With hybrid DFT (HSE06), we obtain for KNa2CrO4 [I-42m] an electronic DOS in a window of about ±0.4 eV centered on the Fermi energy of 0.000 states/eV per atom and a highest spin moment of any atom of 0.837 μB.
With r²SCAN+SOC, we obtain for In substituting for Al (next to 6 Al, 6 Ni and 2 Pt) in PtNi2Al3 [Pmmm] (1 in 12) an electronic DOS in a window of about ±0.4 eV centered on the Fermi energy of 0.404 states/eV per atom.